Calculated properties

We ran r²SCAN on a (110)-oriented pyrite-type zinc peroxide surface (top layer O, then Zn2O2) and found that its occupied surface-state energy referenced to the valence band top is 0.18 eV, its onset of empty surface states below the bulk CB edge is 0.70 eV and its tensile surface stress τ averaged over in-plane directions is 1.8 N/m.

When interstitial H in SiSeS [Cmmm] is calculated with r²SCAN+rVV10 with HSE06 band edges, the (+/-) charge transition level above the VBM is 1.73 eV and the (+/-) charge transition level below the CBM is 1.31 eV.

We ran r²SCAN on a (010)-oriented Y5Ir2In4 surface [Pbam] (top layer half a layer of Y, then In) and found that its displacement of surface yttrium atoms away from the middle of the slab is -0.21 Å.

When a (011)-oriented ScNiRu surface [Imma] (top layer Sc, then Ru) is calculated with r²SCAN, the work function Φ is 3.72 eV.